Simulation summary

formula	space group	case	theory	result
Sr2Ir2Si	#15	-	DFT (r2SCAN)	D(E) averaged from about 0.2 eV below to about 0.2 eV above E_F 0.325 states/eV per atom
Sc2RuPd	P4/mmm	(110) surface, 4.6 Å film	r²SCAN+SOC	D(E) averaged from about 0.2 eV below to about 0.2 eV above E_F 0.482 states/eV per atom
KNa2	#194	(10-10) slab, 19.0 Å slab	SOGGA	D(E) averaged from about 0.2 eV below to about 0.2 eV above E_F 0.554 states/eV per atom
Au5CuBi4	#79	-	hybrid DFT (HSE06)	D(E) averaged from about 0.2 eV below to about 0.2 eV above E_F 0.386 states/eV per atom
TaSn	-	(001) film, about 11 Å thick	hybrid DFT (HSE06)	D(E) averaged from about 0.2 eV below to about 0.2 eV above E_F 0.335 states/eV per atom
Ru4Ni3	#12	(100) slab, 8.5 Å slab	DFT (LDA)	D(E) averaged from about 0.2 eV below to about 0.2 eV above E_F 1.440 states/eV per atom
VW4Si10	#69	(010) slab, 7.8 Å slab	rev-vdW-DF2	D(E) averaged from about 0.2 eV below to about 0.2 eV above E_F 0.641 states/eV per atom
CoNi3	#166	-	DFT (PBEsol)	D(E) averaged from about 0.2 eV below to about 0.2 eV above E_F 1.222 states/eV per atom; avg. Fermi velocity v_F 2.957 10⁵ m/s; electron spin polarization in an energy window around E_F -72.86 %; G_VRH 115.5 GPa; aggregate Young's modulus Y (VRH) 297.6 GPa; second-order elastic constant C11 421.8 GPa